Calculated properties

Q: What does DFT-LDA give for an InNiAg(100) slab (I4mm) (7.9-Å-thick slab)?
A: The surface energy is 1.66 J/m2.

Q: What does DFT-LDA give for a 2D sheet of GaIn4AlTe3Se3 (remark: doubtful: it includes the strain energy of another functional's geometry)?
A: The formation energy is -0.35 eV/atom.

Task: estimate the DFT (PBE) result for the (0001) face of tistarite (titanium sesquioxide) (7.0-Å-thick slab).
Answer: surface energy 1.54 J/m2

Task: estimate the DFT (PBEsol) result for Mg incorporated on the Ga sublattice in GaInPAs (P-4m2) ((001) biaxial strain ε∥ = +1.5% (ordered-cell indexing), 1 of 8 sublattice sites) (remark: doubtful).
Answer: substitution energy 0.32 eV

Q: What does DFT (PBEsol) give for a silver copper sulfide(100) slab (Cmcm) (7.8-Å-thick slab)?
A: The mean distance to the nearest neighbour is 2.261 Å, the distance between the film's outermost nuclei is 6.634 Å and the shortest distance between two atoms is 2.147 Å.

Q: What does DFT (PBE) give for In7Mo (Im-3m) (remark: not the ground state; doubtful: the cell and its end members may not have kept one structure)?
A: The energy of mixing from Mo and In in the Im-3m structure is 318.6 meV/atom.

Task: estimate the PBE+D3(BJ) result for a sheet of HfZrS3Se (Pm) (2 layers).
Answer: cleavage energy 0.42 J/m2

Q: What does WC give for a dicalcium nitride(11-20) slab (R-3m) (8.9-Å-thick slab) (remark: doubtful: it includes the strain energy of another functional's geometry)?
A: The surface energy is 1.04 J/m2.

Task: estimate the DFT-LDA result for Zn substituting for Al in ScAlN2 (R-3m) (1 in 8) (remark: doubtful: it includes the strain energy of another functional's geometry).
Answer: substitution energy 3.92 eV

Task: estimate the DFT (PBE) result for a MoTiN2(11-20) slab (P-6m2) (7.1-Å-thick slab) (remark: doubtful: it includes the strain energy of another functional's geometry).
Answer: surface energy 2.76 J/m2

Task: estimate the r2SCAN meta-GGA result for a wurtzite indium(III) phosphide(11-20) slab (P63mc) (8.4-Å-thick slab).
Answer: surface energy 0.64 J/m2
In the lab, InP (F-43m) shows a surface energy of 0.86 J/m² (single crystal, (110) face, indentation bend fracture).

Task: estimate the r2SCAN meta-GGA result for MoWSSe3 (P3m1).
Answer: calculated widest gap near the Fermi level 0.734 eV and calculated gap between filled and empty levels 0.734 eV